Simulation summary

| Compound | Case | Theory | Remark | Result |
|---|---|---|---|---|
| methyl-terminated amorphous SiO2 with residual OH (2.8 Si-CH3 and 1.4 OH per nm²), a model of SiOCH | reaction Ru(dmbd)(CO)3 → Ru(dmbd)(CO)2* + CO (Ru(dmbd)(CO)3 = tricarbonyl(2,3-dimethylbutadiene)ruthenium), 10 Pa gas pressure, 1.45 nm² cell | transition-state theory on optB88-vdW//r2SCAN+rVV10 | r2SCAN+rVV10 missed its lab check on sticking probabilities; one patch of a glass that a learned potential made; the slab may have a lower form | log10 of the net rate per site in s⁻¹, ignoring competing reactions (150 °C) -10.4; log10 of the net rate per site in s⁻¹, ignoring competing reactions (250 °C) -8.7; log10 of the net rate per site in s⁻¹, ignoring competing reactions (350 °C) -7.6; log10 of the net rate per site in s⁻¹, ignoring competing reactions (450 °C) -6.7 |
| clean (110) facet of Mo | reaction Mo(PhEt)2 → C16H19Mo* + H* (by C-H scission; Mo(PhEt)2 = bis(ethylbenzene)molybdenum) at a full inhibitor layer of ethanol (bound by EtOH → C2H5O* + ½ H2; 5.9 per nm²), less one molecule per cell,, 10 Pa gas pressure, 1.54 nm² cell | transition-state theory on r2SCAN+rVV10 | not checked against measurements; an unconfirmed saddle; assumes that the H is carried off; the inhibitors move aside, over an unknown barrier; the reference layer relaxed to a lower form; with estimated vibrations | log10 of the net rate per site in s⁻¹, ignoring competing reactions (150 °C) -1.8; log10 of the net rate per site in s⁻¹, ignoring competing reactions (250 °C) -1.9; log10 of the net rate per site in s⁻¹, ignoring competing reactions (350 °C) -1.9 |
| (0001) surface of wurtzite CoO bearing 5.7 bridging OH groups per square nanometre, representing cobalt native oxide | reaction MoCl5 → MoCl4* + Cl* at a full inhibitor layer of aniline (bound by aniline + OH* → C6H6N* + H2O; 3.6 per nm²), 10 Pa gas pressure, 1.40 nm² cell | transition-state theory on optB88-vdW//r2SCAN+rVV10 | not checked against measurements; from a constrained structure, not a true saddle; its electronic state is in doubt; other bonds change too; the adsorbed precursor is ionized, so this holds only at about one per cell; the product can fall back, so it assumes a further step that takes 1 s; the rate leaves out the wait in a deeper state, so may be far too fast; the top may be a constrained point on the way into the layer; this method nearly closes the oxide's gap; with estimated vibrations | log10 of the net rate per site in s⁻¹, ignoring competing reactions (250 °C) 4.1; log10 of the net rate per site in s⁻¹, ignoring competing reactions (400 °C) 4.0; log10 of the net rate per site in s⁻¹, ignoring competing reactions (550 °C) 2.2 |
| a-Si3N4 with 4.3 NH2/nm² and 4.3 NH/nm² | reaction [C2H3O2]* + MoCl5 → Cl* + [C2H3O2]MoCl4 at a full inhibitor layer of acetic acid (bound by AcOH + NH2* → C2H3O2* + NH3; 4.3 per nm²), 10 Pa gas pressure, 1.16 nm² cell | transition-state theory on rev-vdW-DF2//r2SCAN+rVV10 | not checked against measurements; an unconfirmed saddle; its edge-sharing tetrahedra may be unusually reactive; one patch of a glass that a learned potential made; the slab has a lower form; with estimated vibrations | log10 of the net rate per site in s⁻¹, ignoring competing reactions (250 °C) -14.3; log10 of the net rate per site in s⁻¹, ignoring competing reactions (400 °C) -11.5; log10 of the net rate per site in s⁻¹, ignoring competing reactions (550 °C) -9.8 |
| bare Ru(0001) | reaction Ru(chd)(CO)3 → Ru(chd)(CO)2* + CO* (Ru(chd)(CO)3 = tricarbonyl(1,3-cyclohexadiene)ruthenium) at a full inhibitor layer of 3-hexyne (bound by hexyne → C6H9* + ½ H2; 3.2 per nm²), 1.57 nm² cell, gas at 10 Pa | transition-state theory on r2SCAN+rVV10 | not checked against measurements; a higher saddle may lie on the way; from a constrained structure, not a true saddle; with estimated vibrations | log10 of the net rate per site in s⁻¹, ignoring competing reactions (150 °C) -15.3; log10 of the net rate per site in s⁻¹, ignoring competing reactions (250 °C) -13.2; log10 of the net rate per site in s⁻¹, ignoring competing reactions (350 °C) -12.0 |
| a-Al2O3 with a surface OH coverage of 7.2 per nm² | reaction C5H9O2* + H* → tBuCOOH at a full inhibitor layer of pivalic acid (bound by tBuCOOH + OH* → C5H9O2* + H2O; 3.6 per nm²), 1.11 nm² supercell | transition-state theory on optB88-vdW//r2SCAN+rVV10 | r2SCAN+rVV10 missed its lab check on layers' densities and losses; one patch of a glass that a learned potential made; the loss may only thin the layer; the slab has a lower form | log10 of the net rate per site in s⁻¹, ignoring competing reactions (150 °C) -0.2; log10 of the net rate per site in s⁻¹, ignoring competing reactions (250 °C) 3.5; log10 of the net rate per site in s⁻¹, ignoring competing reactions (350 °C) 5.9; log10 of the net rate per site in s⁻¹, ignoring competing reactions (450 °C) 7.6 |
| H-passivated Si(100)-2×1 with each dimer atom bonded to one H | reaction Si-H* + MoO2Cl2 → Si-Cl* + MoHO2Cl at a full inhibitor layer of butylphosphonic acid (bound by BuPO3H2 + H* → PC4H10O3* + H2; 5.1 per nm²), less one molecule per cell,, 10 Pa gas pressure, 1.18 nm² cell | transition-state theory on r2SCAN+rVV10 | not checked against measurements; from a constrained structure, not a true saddle; with estimated vibrations | log10 of the net rate per site in s⁻¹, ignoring competing reactions (250 °C) -6.4; log10 of the net rate per site in s⁻¹, ignoring competing reactions (400 °C) -5.0; log10 of the net rate per site in s⁻¹, ignoring competing reactions (550 °C) -4.1 |
| clean (111) facet of Cu | reaction SiMe2(NMe2)2 → C6H17N2Si* + H* (by C-H scission; SiMe2(NMe2)2 = bis(dimethylamino)dimethylsilane), 10 Pa gas pressure, 0.88 nm² cell | transition-state theory on optB88-vdW//r2SCAN+rVV10 | r2SCAN+rVV10 missed its lab check on sticking probabilities; assumes that the H is carried off | log10 of the net rate per site in s⁻¹, ignoring competing reactions (150 °C) -0.4; log10 of the net rate per site in s⁻¹, ignoring competing reactions (250 °C) -0.5; log10 of the net rate per site in s⁻¹, ignoring competing reactions (350 °C) -0.6; log10 of the net rate per site in s⁻¹, ignoring competing reactions (450 °C) -0.6 |